Computed values

formula  symmetry  method  rigidity modulus [GPa]  Young's modulus of elasticity [GPa]
AlPt4Pd3  #139  r²SCAN+rVV10  71  194
Ga12NiPr2  #125  DFT-r2SCAN  53  129